Simulation summary

PBE+U predicts that Fe2 K2 O7 Sn2 (P-1) has a total magnetic moment per atom of 0.00 μB/atom. DFT-r2SCAN gives Cr5 Mn1 O12 (C2) a total magnetic moment per atom of 0.72 μB/atom. DFT-PBEsol gives Cd1 Mn1 Se1 Te1 (R3m) (AFM, alternating (0001) planes) a total magnetic moment per atom of 0.00 μB/atom. BLYP gives cubic nickel chromite (uniaxially strained by -0.75% along [001]) a total magnetic moment per atom of 0.57 μB/atom. Experiment gives unstrained NiCr2O4 (spinel, Fd-3m) a saturation moment per atom of 0.0471 μB. PW91 gives β-Mn2V2O7 (C2/m) a total magnetic moment per atom of 0.91 μB/atom. PBE+U gives Cs3 La1 O8 V2 (P21/m) a total magnetic moment per atom of 0.00 μB/atom. DFT-r2SCAN gives Ag2 F1 O3 V1 (C2/c) a total magnetic moment per atom of 0.00 μB/atom. DFT-PBEsol gives Co2 O6 Pb1 Ti1 (R3) a total magnetic moment per atom of 0.31 μB/atom. DFT-PBE gives FeIrNi2 (Pmm2) (+1.5% uniaxial strain along [010], other dimensions held) a total magnetic moment per atom of 1.06 μB/atom. DFT-HSE06 predicts that CrNbO4 (chromium niobate) (Cmmm) (ferromagnetic) has a total magnetic moment per atom of 0.50 μB/atom. PW91+U predicts that ordered Zn0.5Cd0.5Ni2O4 (F-43m) (ferromagnetic) has a total magnetic moment per atom of 0.29 μB/atom. DFT-PBEsol predicts that Cl1 F2 Mn2 N1 (Pmmm) (remark: not the ground state) has a total magnetic moment per atom of 1.05 μB/atom.